Computed values

1. CH$_{3}$OH_ads on rhodium (111): rev-vdW-DF2 minimum bond length from adsorbed-species oxygen to surface rhodium 2.24 Å, intramolecular C–H bond length of the adsorbed species 1.10 Å, intramolecular C–O bond length of the adsorbed species 1.45 Å, intramolecular O–H bond length of the adsorbed species 0.98 Å